Task: estimate the r2SCAN+rVV10//rev-vdW-DF2 result for Ni adatom layer on Ni/Si-terminated NiSi(111) (A = 1.16 nm²) (remark: not checked against measurements; the surface itself rearranges; at best metastable in rev-vdW-DF2; lies above a mixture of thinner and denser layers in rev-vdW-DF2; may be far too high, as forms that rebuild the surface were set aside).
Answer: E$_f$ per adsorbate at 15.5 nm⁻² (average, referenced to bulk Ni) 0.04 eV

Q: What does rev-vdW-DF2 give for adsorbed CH$_3$C on the (321) surface of molybdenum (A = 1.11 nm²) (remark: a forced packing, past saturation)?
A: The mean formation energy per adsorbate at 13.5 per nm², against CH$_4$(g) and H$_2$(g) is 2.27 eV.

Q: What does RPBE//rev-vdW-DF2 give for adsorbed layer of O atoms on Ru(10$\bar{1}$1) (A = 0.93 nm²) (remark: the surface itself rearranges; at best metastable in rev-vdW-DF2; a forced packing, past saturation; may be far too high, as forms that rebuild the surface were set aside)?
A: The E$_f$ per adsorbate at 17.3 nm⁻² (average, referenced to O$_2$(g)) is -1.30 eV.

Q: What does RPBE//rev-vdW-DF2 give for an adlayer of IrCp on Ir(111) (1.61 nm² cell) (remark: not checked against measurements)?
A: The mean energy of formation per adsorbate from Ir(s), CH$_4$(g) and H$_2$(g) at 4.3 per nm² is 7.12 eV.

Q: What does r2SCAN+rVV10//rev-vdW-DF2 give for a layer of F(ads) on Si-terminated C49-TiSi$_2$(021) (axis convention a < c < b) (A = 1.36 nm²) (remark: not checked against measurements; the surface itself rearranges; may be far too high, as forms that rebuild the surface were set aside)?
A: The E$_f$ per adsorbate at 13.3 nm⁻² (average, referenced to F$_2$(g)) is -4.21 eV and the E$_f$ per adsorbate at 18.4 nm⁻² (average, referenced to F$_2$(g)) is -4.16 eV.

Q: What does RPBE//rev-vdW-DF2 give for an adlayer of atomic Rh on Rh(111) (1.01 nm² cell) (remark: not checked against measurements)?
A: The E$_f$ per adsorbate at 1.0 nm⁻² (average, referenced to bulk Rh) is 1.36 eV and the E$_f$ per adsorbate at 15.9 nm⁻² (average, referenced to bulk Rh) is -0.01 eV.

Task: estimate the r2SCAN+rVV10//rev-vdW-DF2 result for an adsorbed layer of chlorine atoms on the Si termination of hexagonal-phase MoSi$_2$(10$\bar{1}$1) (A = 1.07 nm²) (remark: not checked against measurements; the surface itself rearranges; may be far too high, as forms that rebuild the surface were set aside).
Answer: E$_f$ per adsorbate at 11.2 nm⁻² (average, referenced to Cl$_2$(g)) -1.79 eV, E$_f$ per adsorbate at 12.2 nm⁻² (average, referenced to Cl$_2$(g)) -1.72 eV and E$_f$ per adsorbate at 14.1 nm⁻² (average, referenced to Cl$_2$(g)) -1.49 eV

Task: estimate the r2SCAN+rVV10//rev-vdW-DF2 result for an adlayer of NH on Si-terminated CoSi2(111) (1.12 nm² cell) (remark: not checked against measurements; the surface itself rearranges; lies above a mixture of thinner and denser layers in rev-vdW-DF2).
Answer: mean formation energy per adsorbate at 5.4 per nm², against NH$_3$(g) and H$_2$(g) 0.02 eV, mean formation energy per adsorbate at 8.1 per nm², against NH$_3$(g) and H$_2$(g) 0.00 eV and mean formation energy per adsorbate at 14.3 per nm², against NH$_3$(g) and H$_2$(g) 0.15 eV